Crystal, Space group, System, Functional, Calculated band gap E_g [eV]
CuLa₃S₇Zr, P6₃, "biaxial ε_∥ = +1.2%, (10-10) plane", DFT-HSE06, 2.84
C₆H₉N₃S₂, P2₁, "biaxial ε_∥ = -3%, (001) plane", DD-r²SCANH, 3.87
LiNbPt2, P4/mmm, -, DFT-HSE06, 0.00
Ge₃Pb₁₀Sn, R3m, -, DFT-PBEsol, 0.00